| Compound | Space group | Case | Functional | Remark | net magnetic moment μ [Bohr magnetons per atom] |
|---|---|---|---|---|---|
| Fe-Co-Pt-Ni compound FeCoPt₄Ni₂ | I4/mmm | (100) facet, slab thickness = 5.7 Å | HSE12s | doubtful: the cells may be in different spin or electronic states, so their differences needn't come from the stated change | 1.3 |
| Ni7Cu3 | C2/m | (110) surface, 10.1 Å film | PBEsol | - | 0.4 |
| Pu2SbP | P4/mmm | - | PBEsol | - | 2.5 |
| MgNd2TiO6 | P21/c | (010) surface, 8.4 Å film | PBEsol | - | 0.6 |
| FeRh2Al3 | P4/mmm | (101) surface, 8.3 Å film | LDA | - | 0.1 |
| PS₄V | C2/m | ultrathin sheet, layer count 2 | HSE06+D3(BJ) | - | 0.3 |
| Cr-Pd-Au compound CrPd₂Au₆ | C2/m | (100) facet, slab thickness = 11.5 Å | LDA | not the ground state | 0.5 |
| Y-Pt-Ni compound YPt₂Ni₃ | P6/mmm | - | r2SCAN+rVV10 | - | 0.3 |
| Co-Cu-Al compound CoCu₂Al | C2/m | (010) facet, slab thickness = 4.0 Å | HSE06 | - | 0.5 |
| magnesium manganese fluoride (MgMnF₄) | C2/c | (001) facet, slab thickness = 7.3 Å | r2SCAN+rVV10 | - | 0.8 |
| calcium chromium nitride (Ca₃CrN₃) | Cmcm | (001) facet, slab thickness = 12.5 Å | LDA | doubtful | 0.1 |
| Nb2TiVO8 | Cmmm | (010) surface, 10.0 Å film | r2SCAN | doubtful: the cells may differ in a second way, such as a distortion that only some of them made, so their differences needn't come from the stated change | 0.2 |
| Mg-Tm compound MgTm | Pm3̄m | - | HSE06 | - | 0.8 |
| RuCo4Al2Si3 | Amm2 | - | r2SCAN | - | 0.3 |
| gadolinium palladium antimonide (GdPdSb) | - | (101̄0)-cut slab, roughly 8 Å in thickness, outermost Pd sites occupied by Ni | HSE03 | - | 2.3 |
| cerium cobalt germanide (CeCoGe₃) | - | (100)-cut slab, roughly 11 Å in thickness, outermost Ce sites occupied by Y | SOGGA | - | 0.0 |
| barium ruthenium oxide (BaRu₂O₈) | C2/m | (110) facet, slab thickness = 4.7 Å | LDA | - | 0.2 |
| Mn-Fe-Ni compound MnFeNi₂ | R3m | (112̄0) facet, slab thickness = 4.9 Å | r2SCAN | - | 2.1 |
| As₂Cr₃Fe₃Ge(101̄0) slab | P6̄2m | slab thickness = 5.1 Å | r2SCAN | - | 2.1 |
| MnAlSi | I4mm | (110) surface, 6.4 Å film | r2SCAN | - | 0.7 |
| C₃Co₆InMg₂Ru₃ | C2/m | - | r2SCAN | - | 0.3 |
| CeCuOS | P4/nmm | - | r2SCAN | - | 0.2 |
| CCrNZr(112̄0) slab | R3m | slab thickness = 7.9 Å | r2SCAN | not the ground state | 0.3 |
| CsUAuSe3 | Cmcm | (110) surface, 4.0 Å film | PBEsol | - | 0.3 |
| samarium manganese silicide (SmMnSi) | P4/nmm | - | r2SCAN | doubtful: it relaxed to a cell whose proportions differ from the given one's by over 8% | 3.4 |
| cerium phosphide (CeP₂) | P2₁/c | - | BEEF-vdW | - | 0.2 |
| Mg2ZrFeRh4 | P4/mmm | - | r2SCAN | - | 0.5 |
| Co-Pt compound CoPt₃ | - | (111)-cut slab, roughly 11 Å in thickness, outermost Co sites occupied by Ti | PBEsol | - | 0.4 |
| Fe-Rh-Pt compound Fe₂Rh₂Pt₅ | Fmmm | - | BEEF-vdW | - | 1.0 |
| Fe-Co-Pd compound Fe₅CoPd₄ | Pmmm | - | HSE06 | - | 2.0 |
| Fe-Co-Ni compound FeCoNi | - | (001)-cut slab, about 11 Å thick, orientation given in the ordered crystal's axes, with manganese in place of the outermost iron | r2SCAN | - | 1.9 |
| manganese zinc fluoride (MnZnF₄) | P2₁/c | (010) facet, slab thickness = 9.6 Å | HSEsol | not the ground state | 0.8 |